Calculated properties

- WTiNbVO8 (Pm, monoclinic): PET-OMat-S (machine-learned potential) (remark: doubtful: the cell and its end members may not have kept one structure) formation energy referenced to the Pm phases of WTiV2O8 and WTiNb2O8 -29.89 meV atom⁻¹